According to PBEsol, HfZrTi2O8 (P2) (1 + 1 superlattice) (remark: doubtful) has an electron band mass of 3.44 m_0.

According to PBEsol, ordered InI0.5Br0.5 (Amm2, no. 38) (1 + 1 superlattice) has an electron band mass of 0.22 m_0.

According to PBE, TlScS2 (R-3m, no. 166) has an electron band mass of 0.87 m_0.

According to PBE+SOC, Ba2F2BrCl (P4mm) (1 + 1 superlattice) has an electron band mass of 0.58 m_0.

At the optB88-vdW level, tungsten disulfide (WS2) (P63/mmc, no. 194) shows an electron band mass of 0.57 m_0.

According to LDA, FeScBi2O6 (R3, no. 146) (1 + 1 superlattice) (remark: doubtful) has an electron band mass of 2.81 m_0.

At the LDA level, Sn4TeSeS6 (C2, no. 5) (2 + 2 superlattice) shows an electron band mass of 0.32 m_0.

According to r2SCAN+D3(BJ), BiNa6P (P-6m2, no. 187) (1 + 1 superlattice) has an electron band mass of 0.07 m_0.

At the PBE level, ordered Al0.5Ga0.5N (P-3m1, no. 164) (2 + 2 superlattice) shows an electron band mass of 0.25 m_0.

According to LAK, tungsten trioxide (WO3) (Pm-3m, no. 221) (remark: doubtful) has an electron band mass of 0.29 m_0. When WO3 (P21/c) is measured, the electron mass is 0.9 m_e (298 K, approximate value).

According to LDA, thallium lead iodide (TlPbI3) (Cmcm, no. 63) has an electron band mass of 0.29 m_0.

According to PBE+D3(BJ), SnZnO2 (P4mm, no. 99) (1 + 1 superlattice) (remark: doubtful) has an electron band mass of 0.32 m_0.

At the PBEsol level, RbLiS (P4/nmm) shows an electron band mass of 0.31 m_0.

At the PBEsol level, PbCdCs2Br3Cl3 (R-3m, no. 166) (2 + 2 superlattice) (remark: doubtful) shows an electron band mass of 0.30 m_0.

According to PBEsol, HfSnGeSiO8 (I-4) (1 + 1 superlattice) has an electron band mass of 0.35 m_0.

According to GLLB-SC, ordered SnTe0.5S1.5 (C2, no. 5) has an electron band mass of 0.39 m_0.

According to MS2, SnCsClIBr (P4/mmm, no. 123) (1 + 1 superlattice) (remark: doubtful: the gap is so narrow that the bands may be inverted) has an electron band mass of 0.07 m_0.

At the PBEsol level, Mg4S2TeSe (R3m, no. 160) (2 + 2 superlattice) shows an electron band mass of 0.22 m_0.

According to MS2, BaSrHf2O6 (Fm-3m) has an electron band mass of 0.47 m_0.

At the PBE level, K4Cl2IBr (P2/m, no. 10) (3 + 3 superlattice) shows an electron band mass of 0.41 m_0.

According to LDA, InAlSc4N6 (Pmmn, no. 59) (2 + 2 superlattice) has an electron band mass of 0.37 m_0.

At the PW91 level, SnHfO4 (P21/c, no. 14) shows an electron band mass of 0.37 m_0.

At the rVV10 level, SnGeSeTe (Pm) shows an electron band mass of 0.21 m_0.

At the GFN1-xTB (tight binding) level, MoWSe2S2 (P-6m2, no. 187) (2 + 2 superlattice) (remark: doubtful: it relaxed to a cell whose proportions differ from the given one's by over 8%) shows an electron band mass of 0.83 m_0.

At the PBE level, SnZrS3Te (P1, no. 1) (3 + 3 superlattice) (remark: doubtful) shows an electron band mass of 1.39 m_0.

According to PBEsol+D3(BJ), Sn2SiGeC4 (P3m1, no. 156) (2 + 2 superlattice) has an electron band mass of 0.34 m_0.

According to PBEsol, InScO3 (P3m1, no. 156) (1 + 1 superlattice) has an electron band mass of 0.34 m_0.

According to LAK, germanium carbide (GeC) (P-6m2, no. 187) has an electron band mass of 0.42 m_0.

According to LDA, YLaBr3Cl3 (P-6, no. 174) (1 + 1 superlattice) has an electron band mass of 1.79 m_0.

At the PBEsol level, Cs2Cd2Br3Cl3 (R-3m) (1 + 1 superlattice) shows an electron band mass of 0.18 m_0.

At the LDA level, Pd2AuAgLi2O4 (Pmm2, no. 25) (1 + 1 superlattice) shows an electron band mass of 0.71 m_0.

At the PBEsol level, TiHfSi2C4 (P3m1, no. 156) (2 + 2 superlattice) shows an electron band mass of 0.55 m_0.